Computed values

| formula | symmetry | case | method | remark | result |
|---|---|---|---|---|---|
| Ru_W substitutional defect at the (114) symmetric [1-10]-tilt grain boundary in C11b WSi2 | - | solute on the W site 1.1 Å away from the interface plane, boundary area of 0.82 nm² per solute atom | r2SCAN | not checked against measurements | segregation energy from a substitutional site in bulk WSi2 (negative if bound) -1.36 eV |
| aqueous half-reaction [WOCl(OH)2(H2O)2] + H⁺ + e⁻ ⇌ [WCl(OH)3(H2O)2] | - | - | ωB97M-V/SMD//B3LYP-D4 with no outer waters | this method missed its lab check; the method's mean absolute error on like measurements is 0.49 V | standard reduction potential vs SHE -0.57 V |
| gas-phase dissociative electron attachment e⁻ + NiH(dmamp) → NiH⁻ + dmamp | - | dmamp: 1-dimethylamino-2-methyl-2-propoxo | ωB97M-V//ωB97X-D3(BJ) | not checked against measurements; a ground state's spin is unsure | thermochemical threshold energy at 0 K 3.26 eV |
| sinoite (Si2N2O) | - | complex of an O vacancy defect and a N-on-O antisite, energetically preferred configuration in each charge state | HSE06 | the supercell may bias an open shell's anisotropy; its two charges lie on unlike sites or axes; a charge isn't stable at this strain; not checked against measurements | transition level above the valence band top at a hydrostatic volume change of +1.5% (+1/0) 2.102 eV; transition level above the valence band top at +2% biaxial strain in the (001) plane (+1/0) 2.610 eV; transition level above the valence band top at +1% strain under uniaxial stress along [100] (+1/0) 2.074 eV |
| interstitial La atom in low-density a-SiO2 | - | total charge +1, EF halfway between the band edges, sample mean over cells with the metal at each cell's lowest-energy site | PBEsol on r²SCAN geometries | not checked against measurements; the glass is a bond-switching model | solution energy (against bulk La) -1.14 eV; solution energy (against a free La atom) -5.88 eV |
| TaN | No. 187 | Mn replacing Ta, chemical-potential range limited by precipitation of the pure elements or by vacancies forming spontaneously, without other compounds as competing phases | PBEsol on r²SCAN geometries | not checked against measurements | solution energy (Ta-rich, Mn from bulk Mn) 2.29 eV; solution energy (N-rich, Mn from bulk Mn) -0.37 eV |
| adsorbate-free Cu(110) | - | Mo atom (in Cl4Mo; bonded to 4 Cl, and to 5 Cu of the surface) of the adsorbed product of the step MoCl5 → MoCl4* + Cl*, adsorbate coverage of 0.93 per nm² | r²SCAN ΔSCF on r²SCAN+rVV10 geometries | its lab check passed, but had no case like this; its calibration, in a metal, may not carry over; the product may have lower forms; about the mean of a spin-split line; less sure for a transition metal in a compound | core-level Mo 3d5/2 binding energy (from the Fermi level, calibrated to one measured line) 228.13 eV |
| oxygen ingress at the (111) face of rhodium | - | 8 O adatoms per cell (14.2 per nm²), the least tightly bound one going from its lowest-energy absorbed state up to 2.15 Å deep to the lowest-energy one 2.15–4.3 Å deep, the rest staying on the surface | RPBE + harmonic transition-state theory on rescaled rev-vdW-DF2 geometries and vibrations | not checked against measurements | log10 of the rate constant in s⁻¹ (200 °C) -2.6; log10 of the rate constant in s⁻¹ (300 °C) 0.2; log10 of the rate constant in s⁻¹ (400 °C) 2.1 |
| antipolar Pbca-HfO2 with 12.5% of the host cations replaced by yttrium and 3.12% of the oxygen sites left vacant to compensate | - | epitaxially strained to the (111) plane of the polar phase at 0% biaxial strain, in its own lowest-energy orientation, single Hf28Y4O62 SQS | HSE06 on r²SCAN+rVV10 geometries | not checked against measurements | theoretical band gap (counting any defect levels) 5.50 eV |
| structurally rearranged amorphous Si3N4 surface bearing NH2 and NH groups | - | one impact of a neutral 25 eV Cl atom, perpendicular impact, aimed 1.12 Å laterally from a N atom 4.2 Å beneath the top and 0.41 Å from a Si atom 5.2 Å beneath the top, 0 K slab, at the instant of greatest force on the projectile | r2SCAN | not checked against measurements; one trajectory, not a mean; a learned potential made the glass | potential energy (relative to the slab at rest and the projectile far away) 10.88 eV |
| diamond cubic Si | - | complex of F at an interstitial site and substitutional Se, spin-1/2 center with charge 0, near-Cs symmetry | PBEsol on HSE06 geometries | probably depends on the cell's size; sensitive to the k-mesh | net spin on all the F atoms 0.01 electrons; net spin on all the Se atoms 0.03 electrons; net spin on all the Si atoms 0.95 electrons |
| surface reaction CH3CH2I_ads → CH2CH2I_ads + H_ads on Ru(0001) with 9.8 × 10¹⁴ cm⁻² of preadsorbed CO | - | slab cell with a surface area of 1.02 nm² | harmonic transition-state theory on optB88-vdW//rev-vdW-DF2 | the same calculation in rev-vdW-DF2 missed its lab check on clean surfaces' barriers; any barrier to entering the layer is left out; only an estimate, as no saddle converged; further bonds break past the saddle | log10 of the reaction probability per collision from the gas (300 °C, if the layer doesn't block it) -3.7 |
| amorphous InGaZnO4 | - | O atom (bonded to 2 Ga and 1 Zn; 3.83 Å from the defect) at an O vacancy holding one H (charge -1; as H on metal; the missing O was bonded to 2 In, 1 Ga and 1 Zn; nearest metals In at 1.8 Å, Zn at 1.9 Å, Ga at 2.3 Å, In at 2.6 Å and Zn at 3.0 Å) | HSE06 on r²SCAN geometries | such values missed their lab check; a learned potential made the glass; it may ionize in a larger cell; metals trap two of the electrons, and in HSE06 such forms are almost never as stable as charge +1 | quadrupole coupling C_Q of ¹⁷O 5.91 MHz |
| hydroxylated wurtzite ZnO(0001), with 5.6 bridging OH per nm² | - | surface Zn atom (bonded to 4 O; 1.2 Å below the adsorbate-free surface's top heavy atom; one of 4 alike) beside reacted Si2Cl6 (split into Cl5Si2 (on O) and Cl (on Zn)), coverage 0.92 per nm² | PBEsol ΔSCF on r²SCAN+rVV10 geometries | its lab check passed, but had no case like this; the slab has an unscreened polarization field; the slab's own field lowers the top's lines by roughly 0.2 eV against the substrate's; its calibration, in a metal, may not carry over; other products may be lower | core-level Zn 2p3/2 binding energy (from the vacuum level of the adsorbate-free surface, calibrated to one measured line) 1024.41 eV |
| α-cristobalite SiO2(101) with 4.9 single silanols per nm² | - | band of the O-H stretch of OH bonded to Hf (the 3rd highest in wavenumber of 3 such; one mode per cell) at the reacting site before the step Hf-O-H* + SiMe3(NMe2) → Hf-O-SiMe3* + HNMe2 (earlier: HfCl4 binds at O-H and loses Cl as HCl, then H2O replaces the grafted group's Cl with OH, releasing HCl (three times)), 1.6 nm² cell | rev-vdW-DF2 | such values missed their lab check in r2SCAN+rVV10 | harmonic wavenumber 3683 cm-1 |
| CuAl2 | I4/mcm | added Al atom, having taken the site of one Cu, which it pushed off | RPBE + defect scattering theory | not checked against measurements; less reliable, as a host atom has left its site | residual resistivity in the dilute limit (averaged over directions) 4.36 μΩ cm per at.% |
| hexagonal La2O3 | - | complex of an O self-interstitial and Ge replacing La, charge +2, spin 1/2, about C1 symmetry, nucleus: O with 4 La at 2.35 to 2.41 Å and 1 O at 2.57 Å, 2.57 Å from the atom with the most spin | DD-PBE0 on HSE06 geometries | the sign means little, as η is near 1 | quadrupole coupling eQVzz/h of ¹⁷O -0.38 MHz |
| hafnon (HfSiO4) | - | Ni replacing Hf, total spin moment of 3 μB in the +1 charge state and 2 μB in the 0 charge state | HISS | such values missed their lab check | vertical emission energy if radiative (electron capture at charge +1) 6.00 eV; vertical photoionization energy (electron release from charge 0) 8.03 eV; vertical emission energy if radiative (hole capture at charge 0) 0.18 eV; vertical photoionization energy (hole release from charge +1) 2.21 eV |
| TiC | Fm-3m | interstitial O, most stable site, O takes a site of C and pushes that atom out, O next to 6 Ti and 1 C, host C displaced off the lattice sites, O taken from H2O with release of H2 | r2SCAN | not checked against measurements | solution energy (without zero-point energy) 1.34 eV; solution energy (with zero-point energy) 1.11 eV |
| MoN | No. 62 | F diffusing interstitially, [100] direction, where diffusivity is lowest | r²SCAN + harmonic transition-state theory | not checked against measurements; the small cell strains the saddle, raising its energy; most of the impurity would be trapped at vacancies, so a measured diffusivity would be lower | log10 of the diffusivity in m²/s (100 °C) -40.7; log10 of the diffusivity in m²/s (400 °C) -25.1; log10 of the diffusivity in m²/s (800 °C) -17.8; activation energy of diffusion (Arrhenius slope at 400 °C) 2.59 eV; log10 of the diffusion prefactor D0 in m²/s (400 °C) -5.7 |
| reaction RhCl(CO)* → RhCl* + CO* on Si-terminated MnP-type RhSi(011) (b < a < c) with 15.2 Si per nm² preadsorbed | - | slab cell with a surface area of 1.58 nm² | optB88-vdW//rev-vdW-DF2 | the same calculation in rev-vdW-DF2 missed its lab check on clean surfaces' barriers; an adsorbed state may be short-lived; the barrier may be too high, as the path starts above the reactants' lowest state | activation barrier from the adsorbed reactant 1.13 eV |
| near-interface indium dangling bond (backed by two phosphorus atoms and one oxygen atom) in a stack of Al2O3 on indium-terminated InP(001) | - | 0.4 Å into the InP from interface 2, the lower cation-terminated (001) face of InP against Al2O3, total charge +1, reaction: In-H + H in a bond of the channel → bare In + H2 | HSE06 | one path at one site in one model; the atom ends bonded to another, not bare; the bonds that change differ from those named; not checked against measurements | energy of the final state relative to the neutral dangling bond alone, H2 in the gas and a hole at the valence edge of InP -1.51 eV |
| amorphous In-Zn-O with In:Zn = 2:1 | - | O atom (bonded to 2 In and 2 Zn; to 2 In and 1 Zn without the defect; 1.58 Å from the defect) at an O vacancy (charge +2; the missing O was bonded to 2 In and 1 Zn; nearest metals Zn at 1.5 Å, In at 2.1 Å, Zn at 2.7 Å, In at 2.9 Å and Zn at 3.1 Å) | LAK on r²SCAN geometries | such values missed their lab check; a learned potential made the glass; the sign means little, as η is near 1 | quadrupole coupling C_Q of ¹⁷O -3.71 MHz |
| Ge(001)-2×1 surface without adsorbates | - | gain peak (mostly the Ge-H stretch of GeH bonded to three Ge) in the infrared difference spectrum (after less before, reacting groups only, field normal to the surface, 20 cm-1 line width) of the step SiH2Cl2(g) → SiHCl2* + H* (at the two atoms of one dimer (bare Ge and bare Ge)), 2.6 nm² per periodic cell | r²SCAN+rVV10 | the product may have lower forms | harmonic wavenumber 2049 cm-1 |
| amorphous In-Ga-Zn oxide (In:Ga:Zn = 2:1:2) | - | O atom (bonded to 1 In and 2 Ga; 2.73 Å from the defect) at an O vacancy (charge +2; the missing O was bonded to 2 In, 1 Ga and 1 Zn; nearest metals Zn at 2.0 Å, Ga at 2.5 Å, In at 2.6 Å, In at 2.7 Å and Ga at 2.8 Å) | r2SCAN | not checked against measurements; a learned potential made the glass; without the cell's charged background, about 0.2 eV higher per unit of positive charge; with the core hole its sign may differ | initial-state O 1s binding-energy shift (relative to its element's mean in the defect-free film) 0.48 eV; initial-state O 1s binding-energy shift (relative to the same atom without the defect) 0.41 eV |
| threefold-coordinated Si atom with one dangling bond and three O neighbours, near the interface between SiO2 and Si(110) | - | 4.3 Å into the amorphous SiO2 from interface 2, total charge 0, reaction: Si-H + H′2 → Si-H′ + HH′ | HISS | one path at one site in one model; the same calculation in HSE06 missed its lab check | energy of the initial state relative to the neutral passivated site alone and H2 in the gas 0.23 eV; energy of the final state relative to the neutral passivated site alone and H2 in the gas 0.13 eV |
| adsorbate-free Pd(111) | - | Mo atom (bonded to 6 C, and to Pd of the surface) of intact adsorbed Mo(CO)6, adsorbate coverage of 0.95 per nm² | RPBE ΔSCF on r²SCAN+rVV10 geometries | not checked against measurements; at best metastable, as a reacted form is lower; less sure for a transition metal in a compound | core-level Mo 3d5/2 binding-energy shift (relative to Mo bonded to 6 C in gaseous hexacarbonylmolybdenum, after adding the adsorbate-free surface's work function) -1.80 eV |
| C | No. 227 | complex of a monovacancy and substitutional Sn, charge 0, spin 1, about D3d symmetry, nucleus: C with 4 C at 1.51 to 1.56 Å, 1.51 Å from the atom with the most spin, mean of 12 alike | HSE06 | - | isotropic ¹³C hyperfine coupling a -4.53 MHz; axial ¹³C hyperfine coupling b (A∥ = a + 2b) 0.67 MHz; net spin on the atom (in its Voronoi cell) 0.004 electrons; net s spin on the atom (in its PAW sphere) -0.001 electrons; net p spin on the atom (in its PAW sphere) 0.001 electrons |
| non-crystalline In–Ga–Zn oxide with [In]:[Ga]:[Zn] = 5:1:3 | - | O atom (bonded to 3 In and 1 Zn; 3.43 Å from the defect) at an O vacancy with one H 2.5 Å away (charge -1; as H on metal; the missing O was bonded to 3 In and 1 Zn; the metals nearest to the vacant site are In at 1.6 Å, In at 1.8 Å, Zn at 2.7 Å, In at 2.7 Å and In at 3.3 Å) | r2SCAN | such values missed their lab check; a learned potential made the glass; metals trap two of the electrons, and in HSE06 such forms are almost never as stable as charge +1 | quadrupole coupling C_Q of ¹⁷O 2.31 MHz; field-gradient asymmetry η 0.74 |
| Co(OAc)2⁺ + OAc + 2e⁻ channel in electron ionization of gas-phase Co(OAc)3 | - | - | ωB97M-V//ωB97X-D3(BJ) | not checked against measurements; far from the other functionals | thermochemical threshold energy at 0 K 11.07 eV |
| hydroxylated α-Al2O3(0001) surface bearing 15.3 bridging OH per nm² | - | reaction O-Al(OMe)2* + H2O → O-Al(OH)(OMe)* + MeOH (co-reactant's ligand exchange; following O-H* + Al(OMe)3 → O-Al(OMe)2* + MeOH; the grafted Al is bonded to one O and two OH of the surface), A_cell = 1.37 nm² | transition-state theory on HSE06-D3(BJ)//r²SCAN+rVV10 | r2SCAN+rVV10 missed its lab check on barriers; the products lie above the transition state | log10 of the rate constant of crossing the barrier in s⁻¹ (from the adsorbed state, 300 °C) 10.1; log10 of the rate constant of crossing the barrier in s⁻¹ (from the adsorbed state, 400 °C) 10.6 |
| bare CoSi2(111), ending in a Si-Co-Si trilayer | - | Al atom (bonded to 3 N, and to Co of the surface) of intact adsorbed Al(NMe2)3, coverage 0.91 per nm² | RPBE ΔSCF on r²SCAN+rVV10 geometries | not checked against measurements | core-level Al 2p3/2 binding-energy shift (relative to Al bonded to 3 N in gaseous Al(NMe2)3, after adding the adsorbate-free surface's work function) -0.29 eV |